Calculated properties

Compound & System & Functional & Remark & Reaction energy (electronic) [eV] & ΔG at 200 °C with each gas at 1 bar [eV] & ΔG at 300 °C with each gas at 1 bar [eV] & ΔG at 400 °C with each gas at 1 bar [eV] \\
\hline
reaction Ir(EtCp)(chd)(g) + 26 H2O(g) → Ir(s) + 13 CO2(g) + 69/2 H2(g) & chd: 1,3-cyclohexadiene & r2SCAN+rVV10//rev-vdW-DF2 & this method missed its lab check, putting depositions too far uphill & 14.32 & -2.29 & -4.48 & -6.77 \\
the reaction Mo(N(CH3)2)4(g) + 8/7 HCHO(g) → Mo(s) + 24/7 HN(CH3)2(g) + 4/7 HCN(g) + 8/7 CO(g) + 4/7 CH3(g) & - & r2SCAN+rVV10//rev-vdW-DF2 & this method missed its lab check, putting depositions too far uphill & 0.92 & -1.83 & -2.38 & -2.92 \\
the reaction 2 Ru(dmbd)(CO)3(g) + 3 SiHCl3(g) → Ru2Si3(s) + 6 C2H2(g) + 6 CO(g) + H2(g) + 9 HCl(g) & dmbd: 2,3-dimethylbutadiene & optB88-vdW//rev-vdW-DF2 & this method missed its lab check, putting depositions too far uphill & 25.01 & 11.56 & 9.12 & 6.68 \\
reaction Ru(dmpd)2(g) + 7 N2H4(g) → Ru(s) + 14 HCN(g) + 18 H2(g) & dmpd: 2,4-dimethylpentadienyl & optB88-vdW//rev-vdW-DF2 & this method missed its lab check, putting depositions too far uphill & 16.23 & -4.66 & -8.01 & -11.41 \\
reaction RhCl(CO)2(g) + Al(CH3)3(g) → Rh(s) + Al(CH3)2Cl(g) + 2 CO(g) + CH3(g) & - & optB88-vdW//rev-vdW-DF2 & this method missed its lab check, putting depositions too far uphill & 0.99 & -0.39 & -0.64 & -0.90 \\
MoI4(g) + 9 SiH2Cl2(g) → MoSi2(s) + SiI4(g) + 6 SiHCl3(g) + 6 H2(g) & - & r2SCAN+rVV10//rev-vdW-DF2 & this method missed its lab check, putting depositions too far uphill & -3.49 & -4.54 & -4.71 & -4.90 \\
net ALD reaction TiCl4(g) + 4 SiH4(g) → TiSi2(s) + 8 H2(g) + 2 SiCl2(g) & - & rev-vdW-DF2 & this method missed its lab check, putting depositions too far uphill & 2.32 & -0.75 & -1.33 & -1.92 \\
reaction TiCpCl3(g) + 3 Al(CH3)3(g) → TiAl(s) + AlCp(g) + AlCl3(g) + 9/4 C2H4(g) + 9/2 CH4(g) & - & RPBE//rev-vdW-DF2 & this method missed its lab check, putting depositions too far uphill & 0.58 & -1.60 & -2.04 & -2.46 \\
the reaction 2 Ni(acac)2(g) + SiHCl3(g) + 3 H2(g) → Ni2Si(s) + 4 CH3C(O)CHCCH2(g) + 3 HCl(g) + 4 H2O(g) & acac: acetylacetonate & RPBE//rev-vdW-DF2 & this method missed its lab check, putting depositions too far uphill & 5.91 & 1.05 & 0.08 & -0.89 \\